band alignment in G0W0 (on r2SCAN's bands) predicts that Be₂Ge₂As₃P(1 1 1̄) [C2] has an electron affinity χ of the lowest-energy surface from G_0W_0 of 4.40 eV.
G₀W₀@r2SCAN, with the vacuum from r2SCAN predicts that BaGeSi₃O₉(112̄0) [P6̄c2] has an electron affinity χ of the lowest-energy surface from G_0W_0 of 3.01 eV and a G0W0 ionization potential of the most stable surface of 10.36 eV.
band alignment in G0W0 (on r2SCAN's bands) predicts that ZnBeO₂(1 1 0) [I4̄2d] has an electron affinity χ of the lowest-energy surface from G_0W_0 of 2.74 eV.
G₀W₀@r2SCAN, with the vacuum from r2SCAN predicts that the (100) surface of LuAlO3 [Pnma] (remark: about 0.6 eV less on a face of like energy) has an electron affinity χ of the lowest-energy surface from G_0W_0 of -0.15 eV and a G0W0 ionization potential of the most stable surface of 8.60 eV.
G₀W₀@r2SCAN, with the vacuum from r2SCAN gives La₂Zr₂O₇ pyrochlore(2 1 1) an electron affinity χ of the lowest-energy surface from G_0W_0 of 0.71 eV and a G0W0 ionization potential of the most stable surface of 6.73 eV.
G₀W₀@r2SCAN, with the vacuum from r2SCAN gives MgZrN₂(0 0 1) [I4₁/amd] an electron affinity χ of the lowest-energy surface from G_0W_0 of 3.38 eV and a G0W0 ionization potential of the most stable surface of 5.04 eV.
band alignment in G0W0 (on r2SCAN's bands) gives BeCdSn₂P₄(1 1 0) [I4̄] an electron affinity χ of the lowest-energy surface from G_0W_0 of 4.30 eV.
G₀W₀@r2SCAN, with the vacuum from r2SCAN gives the (100) surface of YInN2 [Pmma] an electron affinity χ of the lowest-energy surface from G_0W_0 of 3.57 eV and a G0W0 ionization potential of the most stable surface of 4.91 eV.
G₀W₀@r2SCAN, with the vacuum from r2SCAN predicts that CaSeO₃(1 0 0) [P2₁/c] has an electron affinity χ of the lowest-energy surface from G_0W_0 of 0.57 eV and a G0W0 ionization potential of the most stable surface of 7.64 eV.
G₀W₀@r2SCAN, with the vacuum from r2SCAN predicts that the (100) surface of CdSiN2 [Pna21] has an electron affinity χ of the lowest-energy surface from G_0W_0 of 3.44 eV and a G0W0 ionization potential of the most stable surface of 6.46 eV.
G₀W₀@r2SCAN, with the vacuum from r2SCAN predicts that YGaN₂(1 1 0) [Pmc2₁] has an electron affinity χ of the lowest-energy surface from G_0W_0 of 2.17 eV and a G0W0 ionization potential of the most stable surface of 4.49 eV.
G₀W₀@r2SCAN, with the vacuum from r2SCAN predicts that the (0 1 0) surface of mullite-type Al₅O₆(BO₃) (remark: a learned potential puts a cut that couldn't be used 0.18 J/m² lower) has an electron affinity χ of the lowest-energy surface from G_0W_0 of 2.52 eV and a G0W0 ionization potential of the most stable surface of 10.86 eV.
G₀W₀@r2SCAN, with the vacuum from r2SCAN gives the (12-1) surface of Sc11Nb3O24 [P1] an electron affinity χ of the lowest-energy surface from G_0W_0 of 2.88 eV and a G0W0 ionization potential of the most stable surface of 8.07 eV.
G₀W₀@r2SCAN, with the vacuum from r2SCAN gives GaAl₃O₆(0 0 1) [P1̄] an electron affinity χ of the lowest-energy surface from G_0W_0 of 1.75 eV and a G0W0 ionization potential of the most stable surface of 8.80 eV.
G₀W₀@r2SCAN, with the vacuum from r2SCAN gives Zn₂SiO₄(1 1 0) [I4̄2d] (remark: about 1.9 eV less on a face of like energy) an electron affinity χ of the lowest-energy surface from G_0W_0 of 4.70 eV and a G0W0 ionization potential of the most stable surface of 10.38 eV.
band alignment in G0W0 (on r2SCAN's bands) predicts that SrY₂Si₃O₁₀(0 1 0) [P1̄] has an electron affinity χ of the lowest-energy surface from G_0W_0 of 0.26 eV.